Calculated properties

[PBEsol on HSE06 geometries] Hf1 O4 Zr1 in Pc, Pt substitutional on Hf, polar orthorhombic phase, Hf and Zr in alternate (001) planes, charge -3, spin 1/2, about C1 symmetry, nucleus: Zr with 7 O at 2.02 to 2.33 Å and 1 Pt at 2.77 Å, 2.77 Å from the atom with the most spin (remark: hardly checked against measurements for such a metal; this charge is never the stable one; the isotropic part is numerically unsure by about 3 MHz; the isotropic part lacks core polarization): isotropic ⁹¹Zr hyperfine coupling a = 3.29 MHz
[HSE06] monoclinic ZrO2 in P21/c, Nb on Zr's site next to Sr on Zr's site, charge 0, spin 1/2, about C1 symmetry, nucleus: Zr with 7 O at 2.04 to 2.32 Å, 3.91 Å from the atom with the most spin (remark: this charge is never the stable one; the isotropic part is numerically unsure by about 3 MHz; the isotropic part lacks core polarization): isotropic ⁹¹Zr hyperfine coupling a = -7.24 MHz
[HSE06] Hf1 O2 in Pca2₁, complex formed by a Zr substitutional on Hf and a Zr substitutional on Hf, charge -1, spin 1/2, about C1 symmetry, nucleus: Zr with 7 O at 2.08 to 2.27 Å, part of the defect and with the most spin (remark: hardly checked against measurements for such a metal; much of the isotropic part may be the PAW potential's error; the isotropic part is numerically unsure by about 3 MHz; the electron may be partly the host's own; the orbital term is left out, and may be large; the isotropic part lacks core polarization): isotropic ⁹¹Zr hyperfine coupling a = 44.3 MHz